harmonic transition-state theory on rev-vdW-DF2 gives the bond-breaking step CH3OH* → CH2OH* + H* on oxygen-precovered molybdenum (110), 10.7 O nm⁻² (surface cell area 1.12 nm²) (remark: this method missed its lab check on clean surfaces' barriers; the layer rearranges into a lower form than its reference; the layer has a lower arrangement that the search missed) a log10(k_rev/s⁻¹) at 300 °C, per site at unit coverages of 4.2.
harmonic transition-state theory on RPBE//rev-vdW-DF2 gives SiBrCl3* → SiCl3* + Br* on Si-terminated ZrSi2(021) (c < a < b) (remark: DFT didn't follow the whole path) a log10(k_rev/s⁻¹) at 300 °C, per site at unit coverages of -4.0 and a log10 of the probability of reaction per surface impingement from the gas at 300 °C of -12.2.